DFT results

With rev-vdW-DF2, we obtain for CH$_3$CH(CH$_3$)NC(CH$_3$)NC(CH$_3$)CH$_3$ on the (111) surface of copper (remark: this method missed its lab check on binding energies) a ΔG$_{ads}$ (harmonic approximation, 200 °C, 10 Pa) of 0.52 eV, a ΔG$_{ads}$ (harmonic approximation, 300 °C, 10 Pa) of 0.84 eV and a ΔG$_{ads}$ (harmonic approximation, 400 °C, 10 Pa) of 1.16 eV.

With rev-vdW-DF2, we obtain for cyclopentadiene adsorbed on Hf/N-terminated HfN(100) (remark: this method missed its lab check on binding energies; the program warned about an electronic state) a ΔG$_{ads}$ (harmonic approximation, 200 °C, 10 Pa) of -0.41 eV, a ΔG$_{ads}$ (harmonic approximation, 300 °C, 10 Pa) of -0.13 eV and a ΔG$_{ads}$ (harmonic approximation, 400 °C, 10 Pa) of 0.15 eV.

Calculations on cod adsorbed on Al/Ir-terminated IrAl(110) (cod: 1,5-cyclooctadiene) with r2SCAN+rVV10//rev-vdW-DF2 (remark: the same calculation in rev-vdW-DF2 missed its lab check on binding energies) yield a ΔG$_{ads}$ (harmonic approximation, 200 °C, 10 Pa) of -0.76 eV, a ΔG$_{ads}$ (harmonic approximation, 300 °C, 10 Pa) of -0.46 eV and a ΔG$_{ads}$ (harmonic approximation, 400 °C, 10 Pa) of -0.16 eV.

Calculations on Al/Co-terminated CoAl(110) with adsorbed NH$_3$ with r2SCAN+rVV10//rev-vdW-DF2 (remark: the same calculation in rev-vdW-DF2 missed its lab check on binding energies; the slab's lower magnetic state isn't used) yield a ΔG$_{ads}$ (harmonic approximation, 200 °C, 10 Pa) of 0.03 eV, a ΔG$_{ads}$ (harmonic approximation, 300 °C, 10 Pa) of 0.25 eV and a ΔG$_{ads}$ (harmonic approximation, 400 °C, 10 Pa) of 0.47 eV.